First-principles data

crystal & symmetry & case & method & remark & result \\
\hline
N6 Nb4 Ta1 Zr1 & P3m1, No. 156 & point defect W(Nb) (site 4 of 4), 1/16 substitution & r2SCAN meta-GGA & - & N(E) within ~0.4 eV of EF 0.233 states/eV per atom \\
Hf1 Ru3 Zr2 & P4/mmm, No. 123 & point defect W(Hf), 1/4 substitution & PET-OMat-S (machine-learned potential) & - & substitution energy E_sub 2.46 eV \\
MoReS3Te & Pm & neutral Li interstitial, 24-atom cell & v2-sregTM & - & N(E) within ~0.4 eV of EF 0.406 states/eV per atom \\
In2 Mg5 Sn2 (001) & C2/m, No. 12 & film thickness 12.4 Å & DFT (PBEsol) & - & N(E) within ~0.2 eV of EF 0.406 states/eV per atom \\
Ca1 Si1 Zn1 & P6_3/mmc, No. 194 & - & r2SCAN meta-GGA & - & unit-cell edge length a 4.195 angstrom; c lattice constant 8.283 angstrom \\
Zr4Nb2C3N3 & C2/m & Bi substituting for Zr, 1 in 12 & DFT (PBEsol) & - & N(E) within ~0.4 eV of EF 0.279 states/eV per atom \\
Cu2 Ga1 Ni5 & I4/mmm, No. 139 & neutral point defect Vac(Ni) (next to 4 Ga and 8 Ni), 32-atom supercell & DFT (PBEsol) & - & N(E) within ~0.4 eV of EF 1.161 states/eV per atom; spin polarisation in the vicinity of the Fermi level -12.36 %; total spin magnetic moment of the cell 2.431 μ_B; maximum spin magnetic moment on a single atom 0.231 μ_B \\
Ir3PtGa4 & P4/mmm & - & MACE-MPA-0 (machine-learned potential) & - & K0 233 GPa \\
Nb2 Si6 Ta1 & C222, No. 21 & - & r2SCAN+SOC & - & ΔHf -0.51 eV/atom \\
C2 N5 V2 Zr5 & P1, No. 1 & neutral point defect Va(N) (site 5 of 5), 28-atom supercell & r2SCAN-L & doubtful: the cells may differ in a second way, such as a distortion that only some of them made, so their differences needn't come from the stated change & N(E) within ~0.4 eV of EF 0.395 states/eV per atom \\
Au1 C2 Sn1 Zr4 & P-6m2, No. 187 & neutral point defect C(i), 32-atom simulation cell, with respect to the elemental phases & AM05 & doubtful: it includes the strain energy of another functional's geometry & E_form 0.85 eV \\
Al1 Ca4 Zn2 & R-3m, No. 166 & - & PET-MAD-S 1.6 (machine-learned potential) & - & elastic stiffness coefficient c44 21.65 GPa; ν (Hill average) 0.214; longitudinal sound speed in the polycrystalline material 4.600 km/s; polycrystalline shear wave velocity 2.775 km/s; θD from the mean sound velocity 300.0 K \\
Be4 Cd1 Te5 & I-4m2, No. 119 & - & HSE06 hybrid DFT & - & ΔHf -0.48 eV/atom \\
TiNi7 & P-6m2 & neutral Ni vacancy (site 2 of 3), 24-atom cell & r2SCAN+rVV10 & - & N(E) within ~0.4 eV of EF 1.075 states/eV per atom; spin polarisation in the vicinity of the Fermi level -54.95 %; total spin magnetic moment of the cell 7.002 μ_B; maximum spin magnetic moment on a single atom 0.725 μ_B \\
Ag1 Ba2 In4 Pd3 & C222, No. 21 & neutral point defect Vac(Pd) (4-fold site), 30-atom simulation cell, with respect to the elemental phases & SevenNet-l3i5 (machine-learned potential) & doubtful: it relaxed to a cell whose proportions differ from the given one's by over 8% & E_form 1.02 eV \\
Ba1 Ca3 Pd1 & Pm-3m, No. 221 & neutral point defect Vac(Pd), 40-atom simulation cell, with respect to the elemental phases & DFT (PBEsol) & - & E_form 1.30 eV \\